Simulation summary

| Crystal | Symmetry | Method | Result |
|---|---|---|---|
| TlCrCl3 | #14 | r2SCAN+U+rVV10 | mass per unit volume 4.88 g/cm³; energy above the convex hull of competing phases -27 meV per atom |
| Hf2V4H11 | R3 | r²SCAN | magnetic moment per atom 0.00 μ_B/atom |
| Cu7Mn2O8 | #12 | r²SCAN | E_f -1.05 eV per atom |
| CuHg2AsSe4 | Cm | HSE | calculated minimum direct band gap 1.66 eV; calculated fundamental gap including spin–orbit effects 1.45 eV |
| InAlTe3 | #9 | HSE | calculated minimum direct band gap 1.74 eV |
| LiScIr2 | #225 | GGA-PBE | mass per unit volume 12.20 g/cm³; E_coh 5.56 eV per atom; DOS(E_F) 0.50 per eV per atom |
| TlCuHfSe3 | Cmcm | an optimally tuned hybrid (PBE-based, with a spin-orbit correction) | calculated band gap indirectness (E_dir − E_g) from the optimally tuned hybrid 0.05 eV |
| YMgSi | #62 | r²SCAN | mass per unit volume 3.63 g/cm³; energy above the convex hull of competing phases 64 meV per atom; E_coh 4.09 eV per atom; DOS(E_F) 0.49 per eV per atom |